Simulation summary

aqueous [MgF(H2O)5]⁺, octahedral, singlet by B3LYP-D4/C-PCM with no outer waters => bond distance between Mg and F 1.891 angstrom, shortest Mg–OH2 bond length 2.114 angstrom, longest Mg–water bond distance 2.125 angstrom